Formula & Space group & System & Method & Remark & Result \\
\hline
MoCuAl$_2$ & P4/mmm & In$_\text{Al}$ center, 25% In & r2SCAN meta-GGA & - & DOS near E$_F$ (about ±0.4 eV) 0.387 states/eV per atom; spin polarization near the Fermi level 21.02 %; total spin moment m$_s$ of the cell 1.273 μB; maximum spin magnetic moment on a single atom 0.572 μB \\
NbSe$_2$I$_2$ & C2/m & 2D slab, 1 layer & r²SCAN+D3(BJ) & - & cleavage energy E$_{cl}$ 0.24 J/m2 \\
Ca$_3$Pd$_2$Ag & P4/mmm & - & r2SCAN meta-GGA & - & ΔE$_f$ -0.55 eV/atom \\
Cr3Si-type V$_3$Ni & - & Pb$_\text{Ni}$ center, 1 in 8 & r2SCAN meta-GGA & - & DOS near E$_F$ (about ±0.4 eV) 1.265 states/eV per atom \\
CsHO (100) surface & Pnma & 4.4 Å film & r2SCAN meta-GGA & - & surface formation energy 0.20 J/m2 \\
Ti$_2$AgCu$_3$ & P3m1 & Zn$_\text{Ag}$ center, 1 in 9 & PET-MAD-S 1.6 (machine-learned potential) & - & substitutional energy -0.40 eV \\
CsAgAu$_2$Se$_2$ & C2/m & neutral Se$_\text{Ag}$ center, 36-atom cell, from the pure elements & r²SCAN+D3(BJ) & doubtful: it includes the strain energy of another functional's geometry & defect formation enthalpy ΔH$_f$ 1.29 eV \\
TiIrAl2 & I-4m2 & - & r2SCAN meta-GGA & - & DOS near E$_F$ (about ±0.2 eV) 0.422 states/eV per atom; mean Fermi velocity ⟨v$_F$⟩ 4.784 10⁵ m/s \\
BaSrPt & P3m1 & - & r2SCAN meta-GGA & doubtful & mean Fermi velocity ⟨v$_F$⟩ 4.125 10⁵ m/s \\
PbSnS2 & Pmmn & (100) surface, 4.1 Å film & WC & doubtful: it includes the strain energy of another functional's geometry & surface formation energy 0.25 J/m2 \\
Cr$_2$ZnC & P6$_3$/mmc & - & r²SCAN-L & doubtful & maximum spin magnetic moment on a single atom 0.648 μB \\
Cu$_2$ZnAlSe$_4$ & I-42m & Ge$_\text{Al}$ center, 1 in 4 & r2SCAN meta-GGA & - & DOS near E$_F$ (about ±0.4 eV) 0.457 states/eV per atom \\
monoclinic AlNbO4 & C2/m & Sb substituting for Nb, 1 in 6 & M05 & - & theoretical max. energy gap near E$_F$ 6.037 eV; theoretical E$_{gap}$ (HOMO-LUMO) 6.037 eV \\
RbZn$_4$P$_3$ & R-3m & Si$_\text{P}$ center (4-fold site), 1 in 12 & r2SCAN meta-GGA & - & lattice parameter along the a axis 4.024 Å; unit-cell edge length c 35.47 Å; average distance from the dopant site to its 4 nearest neighbors 2.382 Å; relative change in volume per atom 0.750 % \\
germanium monoxide (GeO) & - & Al$_\text{Ge}$ center in a sheet, 25% Al & r2SCAN meta-GGA & - & total spin moment m$_s$ of the cell 1 μB; maximum spin magnetic moment on a single atom 0.098 μB \\
NbNiAl$_2$ & P4/mmm & - & DFT (PBEsol) & - & average volume per atom 14.0 Å³ per atom \\